AlAsO3 (space group R-3, No. 148) by r2SCAN+D4 -> energy of exfoliation 14.6 meV/Å^2
BeCl2 (space group P-3m1, No. 164) by vdW-DF3-opt2 -> energy of exfoliation 16.5 meV/Å^2
Li(NH3)Cl (space group P21) by optB86b-vdW -> energy of exfoliation 20.3 meV/Å^2
ZrBrCl (space group P-3m1, No. 164) by r2SCAN+rVV10 -> energy of exfoliation 16.7 meV/Å^2
BOF (space group Pca2_1, No. 29), orbitals: B F O by r2SCAN+D4 -> energy of exfoliation 10.2 meV/Å^2, B s-orbital character of the VBM in the freestanding monolayer 0.0 %, B p-orbital character of the VBM in the freestanding monolayer 1 %, F s-orbital character of the VBM in the freestanding monolayer 0.0 %, F p-orbital character of the VBM in the freestanding monolayer 14 %, O s-orbital character of the VBM in the freestanding monolayer 1 %
CaBi2S4 (space group R-3m, No. 166) by r2SCAN+rVV10 -> energy of exfoliation 16.6 meV/Å^2
Ca(SH)2 (space group P-3m1, No. 164), orbitals: Ca H S by r2SCAN+rVV10 -> energy of exfoliation 16.4 meV/Å^2, Ca s-orbital character of the VBM in the freestanding monolayer 0.0 %, contribution of calcium d orbitals to the top of the valence band of an isolated single layer 0.0 %, H s-orbital character of the VBM in the freestanding monolayer 0.0 %, S s-orbital character of the VBM in the freestanding monolayer 0.0 %, S p-orbital character of the VBM in the freestanding monolayer 99 %
K3Li2Be6F17 (space group R3), orbitals: Be F K Li by r2SCAN+rVV10 -> energy of exfoliation 11.0 meV/Å^2, Be s-orbital character of the VBM in the freestanding monolayer 0.0 %, Be p-orbital character of the VBM in the freestanding monolayer 1 %, F s-orbital character of the VBM in the freestanding monolayer 0.0 %, F p-orbital character of the VBM in the freestanding monolayer 99 %, K s-orbital character of the VBM in the freestanding monolayer 0.0 %
Cd(NH2)I (space group Pmm2, No. 25) by r2SCAN+rVV10 -> energy of exfoliation 29.4 meV/Å^2
Tl2O (space group R-3m, No. 166) by rev-vdW-DF2 -> energy of exfoliation 17.5 meV/Å^2
GeI2 (space group R-3m, No. 166) by r2SCAN+D4 -> energy of exfoliation 9.8 meV/Å^2, depth of the highest occupied state below the vacuum level in an isolated layer 6.04 eV, total magnetic moment per area of an isolated single layer 0 μB per nm², computed smallest direct bandgap minus fundamental bandgap of an isolated layer 0.35 eV, computed Eg(monolayer) − Eg(bulk) 0.19 eV
1T'''-MoS2 (space group P31m, No. 157) by r2SCAN+D4 -> energy of exfoliation 19.8 meV/Å^2